Simulation summary

We ran r²SCAN+rVV10 on a freestanding Hf0.5Zr0.5O2 membrane with (111) faces and 4 cation layers, derived from the polar oIII polymorph (Pca2_1) (polar axis c, Hf and Zr in alternate planes, with 1 × (F⁻ added on the positive face and O replaced by F on the negative face) per 45 Å² cell) (remark: not checked against measurements) and found that its cation-plane spacing d(1–2), numbered inwards from the face at the positive end of the polarisation is 2.953 Å, its cation-plane spacing d(2–3), numbered inwards from the face at the positive end of the polarisation is 2.948 Å and its cation-plane spacing d(3–4), numbered inwards from the face at the positive end of the polarisation is 2.936 Å.
When a free-standing (110) film of 8 cation layers cut from polar orthorhombic (Pca21) HfO2 (polar axis c, with 4 H2O taken up on each face per 36 Å² cell) is calculated with r²SCAN+rVV10 (remark: not checked against measurements), the cation sublattice layer spacing L1–L2 (L1 at the surface, both faces averaged) is 1.592 Å, the cation sublattice layer spacing L2–L3 (L1 at the surface, both faces averaged) is 2.025 Å, the cation sublattice layer spacing L3–L4 (L1 at the surface, both faces averaged) is 1.592 Å and the cation sublattice layer spacing L4–L5 (L1 at the surface, both faces averaged) is 2.033 Å.
We ran r²SCAN+rVV10 on a free-standing (011) film of 8 cation layers cut from polar orthorhombic (Pca21) ZrO2 (polar axis c, with 3 × (O replaced by 2 F) on each face per 38 Å² cell) (remark: not checked against measurements) and found that its cation-plane spacing d(1–2), numbered inwards from the face at the positive end of the polarisation is 1.843 Å, its cation-plane spacing d(2–3), numbered inwards from the face at the positive end of the polarisation is 1.908 Å, its cation-plane spacing d(3–4), numbered inwards from the face at the positive end of the polarisation is 1.789 Å, its cation-plane spacing d(4–5), numbered inwards from the face at the positive end of the polarisation is 1.794 Å, its cation-plane spacing d(5–6), numbered inwards from the face at the positive end of the polarisation is 1.809 Å and its cation-plane spacing d(6–7), numbered inwards from the face at the positive end of the polarisation is 1.839 Å.